Q: What does r2SCAN+rVV10 give for Br4CdKTl (P21/m, No. 11)?
A: The mean net atomic charge of K from Bader analysis is 0.85 e, the mean net atomic charge of Tl from Bader analysis is 0.72 e, the mean net atomic charge of Cd from Bader analysis is 0.98 e and the mean net atomic charge of Br from Bader analysis is -0.64 e.

Task: estimate the r2SCAN result for La2Pd3PtZn4 (P-4m2, No. 115).
Answer: mean net atomic charge of La from Bader analysis 1.63 e, mean net atomic charge of Pd from Bader analysis -0.90 e, mean net atomic charge of Pt from Bader analysis -1.08 e and mean net atomic charge of Zn from Bader analysis 0.13 e

Task: estimate the r2SCAN+rVV10 result for ordered K1.5Li0.5PaS3 (C2/m, No. 12).
Answer: mean net atomic charge of K from Bader analysis 0.80 e, mean net atomic charge of Li from Bader analysis 0.92 e, mean net atomic charge of Pa from Bader analysis 2.24 e and mean net atomic charge of S from Bader analysis -1.30 e

Task: estimate the r2SCAN result for AgLa2Si2 (P4/mbm, No. 127).
Answer: mean net atomic charge of La from Bader analysis 1.39 e, mean net atomic charge of Ag from Bader analysis -0.60 e and mean net atomic charge of Si from Bader analysis -1.09 e

Task: estimate the r2SCAN result for Ba5In2Sb (I4/mcm, No. 140).
Answer: mean net atomic charge of Ba from Bader analysis 1.05 e, mean net atomic charge of In from Bader analysis -1.58 e and mean net atomic charge of Sb from Bader analysis -2.03 e

Task: estimate the r2SCAN+U result for MgO10P2V2 (P21/c, No. 14).
Answer: mean net atomic charge of Mg from Bader analysis 1.78 e, mean net atomic charge of V from Bader analysis 2.24 e, mean net atomic charge of P from Bader analysis 3.90 e and mean net atomic charge of O from Bader analysis -1.41 e

Q: What does r2SCAN give for HoPdSn (Pnma)?
A: The mean net atomic charge of Ho from Bader analysis is 1.62 e, the mean net atomic charge of Pd from Bader analysis is -1.21 e and the mean net atomic charge of Sn from Bader analysis is -0.41 e.

Task: estimate the r2SCAN result for K2PbO3 (Pnma).
Answer: mean net atomic charge of K from Bader analysis 0.84 e, mean net atomic charge of Pb from Bader analysis 1.91 e and mean net atomic charge of O from Bader analysis -1.20 e